PBEsol gives the (0001) surface of Mn3Sn (P63/mmc) (6.4 Å film) a density of states within about 0.2 eV of the Fermi level of 1.351 states/eV per atom, a spin polarisation near the Fermi level of -2.43 % and a largest spin moment on one atom of 2.359 μB.

r²SCAN predicts that a (001) film of CaBi2 (about 9 Å thick) (remark: doubtful) has a density of states within about 0.2 eV of the Fermi level of 0.416 states/eV per atom.